At the r2SCAN with spin–orbit coupling level, MnPd2Cu [Fm-3m] shows a spin magnetization of 0.96 T.
At the r2SCAN with spin–orbit coupling level, Ni6Pd2N [Fm-3m] shows a spin magnetization of 0.49 T.
According to r2SCAN with spin–orbit coupling, Fe7Ge4 [#63] has a spin magnetization of 1.03 T.
According to r2SCAN with spin–orbit coupling, FeNi2Cu [#47] has a spin magnetization of 1.11 T.
At the r2SCAN with spin–orbit coupling level, VCo2Rh [#123] shows a spin magnetization of 0.44 T.
According to r2SCAN with spin–orbit coupling, YCo4Zn [#216] has a spin magnetization of 0.83 T.
According to r2SCAN with spin–orbit coupling, Co3FeS4 [#215] has a spin magnetization of 0.24 T.
At the r2SCAN with spin–orbit coupling level, Eu2Si5N8 [#31] shows a spin magnetization of 0.90 T.
According to r2SCAN with spin–orbit coupling, Ag2TcF6 [#136] has a spin magnetization of 0.24 T.
At the r2SCAN with spin–orbit coupling level, VMnB4 [P6/mmm] shows a spin magnetization of 0.56 T.
Measurements on Co2MnGe (Fm-3m) find a saturation magnetisation of 1.307 T (bulk). At the r2SCAN with spin–orbit coupling level, Co2MnGe [#225] shows a spin magnetization of 1.27 T.
In the lab, FeCo (phase not stated) shows a saturation magnetisation of 2.4 T (Permendur, nominal 50% Co 50% Fe). At the r2SCAN with spin–orbit coupling level, FeCo [#227] shows a spin magnetization of 2.40 T.